formula; symmetry; functional; result
Ag2F6Na; C2/c; HSE06; "theoretical least direct gap 2.07 eV; density 4.32 g/cm³; energy above competing phases 61 meV/atom"
CaMgSe2; R-3m; HSE06; theoretical least direct gap 3.68 eV
Cu2HfMnS4; Pc; r2SCAN+rVV10; theoretical least direct gap 1.02 eV
KS4Ta; P1; HSE06; "theoretical least direct gap 2.30 eV; density 3.13 g/cm³; energy above competing phases 81 meV/atom"
Ba2MoO6Zr; Cm; r2SCAN+U; theoretical least direct gap 1.38 eV
Cl6CuFeRb2; Fm-3m; HSE06+D3; "theoretical least direct gap 1.76 eV; density 3.58 g/cm³; energy above competing phases 29 meV/atom"
Ca2H6Os; Fm-3m; r2SCAN; theoretical least direct gap 3.10 eV
CuF7OSn; P-1; r2SCAN+rVV10; theoretical least direct gap 0.08 eV
Ga3N5W; Cmc21; r2SCAN; theoretical least direct gap 1.19 eV
Gd3O4; C2/m; r2SCAN+rVV10; theoretical least direct gap 1.21 eV
Li2FeO3; C2/c; r2SCAN+U; theoretical least direct gap 0.32 eV
FeMn2O9Sr2Y; P-3c1; r2SCAN+U; theoretical least direct gap 1.31 eV
O8SSc2Se2Zr4; P3m1; HSE06; "theoretical least direct gap 2.31 eV; theoretical band gap with spin-orbit coupling 2.00 eV"
HgMgS2; Pna21; HSE06; "theoretical least direct gap 2.40 eV; theoretical band gap with spin-orbit coupling 2.39 eV"
GeN; Pnnm; r2SCAN; theoretical least direct gap 1.26 eV
GeIrO6Sr; P312; HSE06; theoretical least direct gap 1.85 eV
MgO4Sc2; Cmc21; HSE06; theoretical least direct gap 4.89 eV
CmPS3; P21/m; HSE06+D3; "theoretical least direct gap 2.06 eV; density 6.50 g/cm³"
Rb4Pd2O(AsO4)2; P42/m; HSE06; "theoretical least direct gap 3.05 eV; theoretical band gap with spin-orbit coupling 3.02 eV"
CaRbS3Sc; P21/m; HSE06; theoretical least direct gap 2.80 eV
Gd2IrO5; Pnma; r2SCAN; theoretical least direct gap 0.40 eV
α-nickel monosulfide; P63/mmc; HSE06; theoretical least direct gap 2.56 eV
magnesium metaborate; P-42m; r2SCAN; theoretical least direct gap 5.76 eV
KLaO6VW; R-3; HSE06; "theoretical least direct gap 1.14 eV; density 6.77 g/cm³; energy above competing phases 66 meV/atom"